The neutral Zr(Al) defect in Zr4Al3 (Cmmm, No. 65) (28-atom supercell, Al-rich conditions) was studied in rSCAN (remark: doubtful: it includes the strain energy of another functional's geometry), where its formation enthalpy equals 3.18 eV.
Within SevenNet-0 (machine-learned potential), the neutral Vac(Sb) defect in CoSb3 (Im-3, No. 204) (32-atom supercell, Sb-rich conditions) is found to have a formation enthalpy of 1.71 eV.
The neutral Vac(P) defect in In3AlP3As (R3m, No. 160) (32-atom supercell, referenced to the pure elements) was studied in WC (remark: doubtful: it includes the strain energy of another functional's geometry), where its formation enthalpy equals 2.86 eV.
A neutral N vacancy in ZnGeN2 (R-3m) (28-atom cell, from the pure elements) was studied in DFT-LDA (remark: doubtful: it includes the strain energy of another functional's geometry), where its formation enthalpy equals 2.43 eV.
The neutral Vac(Sn) defect in SnMgO2 (P2_1/m, No. 11) (32-atom supercell, referenced to the pure elements) was studied in SevenNet-l3i5+D3(BJ) (machine-learned potential), where its formation enthalpy equals 3.00 eV.
Within DFT (PBE), a neutral Al vacancy (next to 10 Al and 2 Mg) in MgAl3 (Cmmm) (32-atom cell, Al-rich) (remark: doubtful: it includes the strain energy of another functional's geometry) is found to have a formation enthalpy of 0.84 eV.
Within DFT-LDA, the neutral Sb(i) defect in ordered AlSb0.75P0.25 (P-43m, No. 215) (32-atom supercell, referenced to the pure elements) (remark: doubtful: it includes the strain energy of another functional's geometry) is found to have a formation enthalpy of 2.58 eV.
Within MACE-MPA-0 (machine-learned potential), a neutral Sc-on-Pt antisite in CaScPt4 (F-43m) (24-atom cell, from the pure elements) is found to have a formation enthalpy of -0.15 eV.